According to evGW0@r2SCAN, Cd₄S₃Te (Cm) has an onset of strong absorption (10 per μm) of 3.273 eV, a reflectance at 589 nm of 19.60 %, a refractive index at 589 nm of 2.583, an extinction coefficient at 589 nm of 0.114, a refractive index at 193 nm of 2.364 and an extinction coefficient at 193 nm of 1.922.
According to DFT (r2SCAN), In₂AlAsSb₂ (P1) has an onset of strong absorption (10 per μm) of 1.767 eV, a reflectance at 589 nm of 40.85 %, a refractive index at 193 nm of 0.866 and an extinction coefficient at 193 nm of 2.303.
According to SCAN+rVV10, RhBiS (P2₁3) has an onset of strong absorption (10 per μm) of 1.225 eV, a reflectance at 589 nm of 51.60 %, a refractive index at 589 nm of 4.065, an extinction coefficient at 589 nm of 2.818, a refractive index at 193 nm of 1.219 and an extinction coefficient at 193 nm of 1.749.
According to TM, OsIn₃ (P4₂/mnm) has an onset of strong absorption (10 per μm) of 1.012 eV, a reflectance at 589 nm of 46.30 %, a refractive index at 589 nm of 4.691, an extinction coefficient at 589 nm of 1.599, a refractive index at 193 nm of 0.928 and an extinction coefficient at 193 nm of 2.499.